DFT results

barium platinum sulfide (BaPtS$_{6}$) in P$\bar{1}$, no. 2 by r2SCAN+rVV10 → NN S–S separation 2.04 Å, Pt–S nearest-neighbor distance 2.34 Å, Ba–S nearest-neighbor distance 3.11 Å
La$_{5}$CO$_{4}$ in Immm, no. 71 by DFT (r2SCAN) → La–O nearest-neighbor distance 2.54 Å, La–C nearest-neighbor distance 2.61 Å
chromium tantalum telluride (Cr$_{2}$TaTe$_{6}$) in C2/m, no. 12 by r2SCAN+rVV10 → Cr–Te nearest-neighbor distance 2.71 Å, Ta–Te nearest-neighbor distance 2.77 Å
hafnium gold indium carbide (Hf$_{4}$AuInC$_{2}$) in P$\bar{6}$m2, no. 187 by DFT (r2SCAN) → Hf–C nearest-neighbor distance 2.26 Å, Hf–Au nearest-neighbor distance 2.93 Å, Hf–In nearest-neighbor distance 3.13 Å
cadmium zinc oxide (CdZnO$_{2}$) in Pc, no. 7 by DFT (r2SCAN) → Zn–O nearest-neighbor distance 1.99 Å, Cd–O nearest-neighbor distance 2.22 Å
Sc-Pd-In compound Sc$_{5}$PdIn$_{4}$ in P4/mmm, no. 123 by DFT (r2SCAN) → Sc–Pd nearest-neighbor distance 2.83 Å, Sc–In nearest-neighbor distance 3.13 Å
PuNbO6 in R-3 by r2SCAN+U → Nb–O nearest-neighbor distance 1.97 Å, Pu–O nearest-neighbor distance 1.99 Å
potassium barium tungsten oxide (K$_{3}$Ba$_{2}$WO$_{6}$) in P$\bar{1}$, no. 2 by r2SCAN+U → W–O nearest-neighbor distance 1.94 Å, Ba–O nearest-neighbor distance 2.61 Å, K–O nearest-neighbor distance 2.62 Å
strontium iridium antimonide (Sr$_{6}$IrSb$_{2}$) in P$\bar{6}$2m, no. 189 by r2SCAN+rVV10 → Sr–Ir nearest-neighbor distance 3.16 Å, Sr–Sb nearest-neighbor distance 3.35 Å
scandium gold aluminum germanide (ScAuAl$_{4}$Ge$_{2}$) in R$\bar{3}$m, no. 166 by DFT (r2SCAN) → Au–Al nearest-neighbor distance 2.54 Å, Al–Ge nearest-neighbor distance 2.56 Å, Sc–Ge nearest-neighbor distance 2.87 Å
SrSbS$_{2}$F in P$\bar{1}$, no. 2 by r2SCAN+rVV10 → Sb–S nearest-neighbor distance 2.38 Å, Sr–F nearest-neighbor distance 2.49 Å
potassium dysprosium copper sulfide (K$_{2}$Dy$_{4}$Cu$_{4}$S$_{9}$) in C2/m, no. 12 by DFT (r2SCAN) → Cu–S nearest-neighbor distance 2.33 Å, Dy–S nearest-neighbor distance 2.67 Å, K–S nearest-neighbor distance 3.14 Å
KBe$_{2}$AsH$_{2}$ in Cmcm, no. 63 by DFT (r2SCAN) → Be–H nearest-neighbor distance 1.51 Å, Be–As nearest-neighbor distance 2.26 Å, K–H nearest-neighbor distance 3.04 Å
hafnium vanadium indium carbide (HfV$_{3}$In$_{2}$C$_{2}$) in P3m1, no. 156 by DFT (r2SCAN) → V–C nearest-neighbor distance 2.05 Å, Hf–C nearest-neighbor distance 2.23 Å, V–In nearest-neighbor distance 2.92 Å
Fe2Pt in C2/m by DFT (r2SCAN) → NN Fe–Fe separation 2.50 Å, Fe–Pt nearest-neighbor distance 2.59 Å
PaNiBN in P4/nmm, no. 129 by DFT (r2SCAN) → B–N nearest-neighbor distance 1.52 Å, Ni–B nearest-neighbor distance 2.12 Å, Pa–N nearest-neighbor distance 2.37 Å
sodium uranium titanium sulfide (Na$_{2}$UTi$_{2}$S$_{6}$) in C2/m, no. 12 by DFT (r2SCAN) → Ti–S nearest-neighbor distance 2.50 Å, U–S nearest-neighbor distance 2.69 Å, Na–S nearest-neighbor distance 2.80 Å
Cs3LiPu2Se6 in C2/m by r2SCAN+rVV10 → Pu–Se nearest-neighbor distance 2.83 Å, Li–Se nearest-neighbor distance 2.90 Å, Cs–Se nearest-neighbor distance 3.56 Å
Ca-Ni-Al compound CaNi$_{2}$Al$_{3}$ in Cmcm, no. 63 by DFT (r2SCAN) → Ni–Al nearest-neighbor distance 2.38 Å, Ca–Al nearest-neighbor distance 3.12 Å
CuAu4Si in P-1 by DFT (r2SCAN) → Au–Si nearest-neighbor distance 2.49 Å, Cu–Si nearest-neighbor distance 2.62 Å
Ti$_{4}$Ta$_{2}$C$_{3}$P$_{3}$ in C2/c, no. 15 by DFT (r2SCAN) → Ti–C nearest-neighbor distance 2.17 Å, Ta–C nearest-neighbor distance 2.18 Å, Ti–P nearest-neighbor distance 2.49 Å
L12 MnNi3 in Pm-3m by DFT (r2SCAN) → Mn–Ni nearest-neighbor distance 2.51 Å
chromous iodide in Cmc2$_{1}$, no. 36 by r2SCAN+U+rVV10 → Cr–I nearest-neighbor distance 2.76 Å
CH$_{3}$I in Pnma, no. 62 by r2SCAN+rVV10 → C–H nearest-neighbor distance 1.09 Å, C–I nearest-neighbor distance 2.15 Å
Sc-Rh-In compound Sc$_{2}$RhIn in P4/mmm, no. 123 by DFT (r2SCAN) → Sc–Rh nearest-neighbor distance 2.78 Å, Sc–In nearest-neighbor distance 3.16 Å
orthorhombic CsRb2AlBi2 in Ibam by r2SCAN+rVV10 → Al–Bi nearest-neighbor distance 2.84 Å, Rb–Bi nearest-neighbor distance 3.62 Å, NN Cs–Cs separation 3.73 Å
MnSc2SnO6 in R3 by r2SCAN+U → Sn–O nearest-neighbor distance 2.04 Å, Sc–O nearest-neighbor distance 2.05 Å, Mn–O nearest-neighbor distance 2.11 Å
C$_{8}$H$_{10}$BLiO$_{10}$ in P$\bar{1}$, no. 2 by r2SCAN+rVV10 → H–C nearest-neighbor distance 1.09 Å, C–O nearest-neighbor distance 1.20 Å, B–O nearest-neighbor distance 1.46 Å, Li–O nearest-neighbor distance 1.99 Å
calcium nickel germanide (CaNi$_{3}$Ge$_{2}$) in P6/mmm, no. 191 by DFT (r2SCAN) → Ni–Ge nearest-neighbor distance 2.39 Å, Ca–Ge nearest-neighbor distance 3.06 Å
hafnium iron silicide (HfFeSi$_{2}$) in Pnma, no. 62 by DFT (r2SCAN) → Fe–Si nearest-neighbor distance 2.26 Å, Hf–Si nearest-neighbor distance 2.70 Å
Cs2AgF5 in P4/mmm by DFT (r2SCAN) → Ag–F nearest-neighbor distance 2.00 Å, Cs–F nearest-neighbor distance 3.17 Å
FrAt$_{2}$ in C2/m, no. 12 by r2SCAN+rVV10 → NN At–At separation 3.11 Å, Fr–At nearest-neighbor distance 3.95 Å